Q: What does GGA-PBEsol give for Li substituting for Ni in CuAl2-type Ta2Ni (I4/mcm) (25% Li)?
A: The density of states within about 0.4 eV of the Fermi level is 0.979 states/eV per atom.

Task: estimate the GGA-PBEsol result for Ru substituting for Co in TaCoAl5 (P4/mmm) (1 in 4).
Answer: density of states within about 0.4 eV of the Fermi level 0.468 states/eV per atom

Task: estimate the LDA result for Ir substituting for Sn (IrSn) in D019 Ti3Sn (P63/mmc, hexagonal) (1 out of 6).
Answer: density of states within about 0.4 eV of the Fermi level 1.290 states/eV per atom

Q: What does HSE give for C15 TaV2 (Fd-3m, cubic)?
A: The density of states within about 0.4 eV of the Fermi level is 0.949 states/eV per atom.

Task: estimate the r²SCAN+SOC result for W substituting for Sc (WSc) in Sc3RuGa3Ge2 (scandium ruthenium gallium germanide) (P31m, trigonal) (1 out of 9).
Answer: density of states within about 0.4 eV of the Fermi level 0.302 states/eV per atom

Q: What does GGA-PBEsol give for the Ba-Cu-Zn compound Ba2Cu4Zn5 (C2/m, monoclinic)?
A: The density of states within about 0.4 eV of the Fermi level is 0.455 states/eV per atom, the shear modulus (Hill average) is 22.27 GPa, the Young's modulus (Hill average) is 58.74 GPa, the Poisson's ratio (Hill average) is 0.319, the longitudinal speed of sound in a polycrystal is 3.561 km/s and the transverse speed of sound in a polycrystal is 1.837 km/s.

Q: What does HSE give for ZrTiB (zirconium titanium boride) (Cm, monoclinic)?
A: The density of states within about 0.4 eV of the Fermi level is 0.515 states/eV per atom, the shear modulus (Hill average) is 91.00 GPa, the Young's modulus (Hill average) is 225.9 GPa, the highest zone-centre vibration of the computed cell is 722.0 cm⁻¹, the energy of mixing from Zr2B and Ti2B in the C2/m structure is 62.67 meV/atom and the Poisson's ratio (Hill average) is 0.241.

Task: estimate the HSE result for Ta2WSe2Te4 (P3m1).
Answer: density of states within about 0.4 eV of the Fermi level 0.447 states/eV per atom